TaNbCN in #156, at 2.5 GPa by DFT (PBE) → calculated band gap 0.00 eV
BaSrTi2O6 in P4/mmm, +1.2% uniaxial strain along [100] by TASK → calculated band gap 2.55 eV; vs experimental value: Ba0.5Sr0.5TiO3 (alloy, Pm-3m): optical gap 3.05 eV (film, spin-coated at 5500 rpm on Si(100), annealed 850 C, reflectance Tauc plot)
Al$_6$N$_5$P in #156 by PBE+D3(BJ) → calculated band gap 0.00 eV
Sn$_2$ZrTiO$_6$ in #225 by PBE+U → calculated band gap 1.81 eV